Calculated properties

r2SCAN gives Br_O in B-niobium pentoxide (4e site, 2-fold Nb coordination, ⟨d⟩ = 1.93 Å) a distance from the Br atom to its nearest neighbour, O (charge +7) of 1.72 Å, a displacement of the Br atom from the lattice site (charge +7) of 2.01 Å, a distance from the Br atom to its nearest neighbour, Nb (charge +1) of 2.52 Å, a displacement of the Br atom from the lattice site (charge +1) of 0.53 Å, a distance from the Br atom to its nearest neighbour, Nb (charge 0) of 2.51 Å and a displacement of the Br atom from the lattice site (charge 0) of 0.59 Å.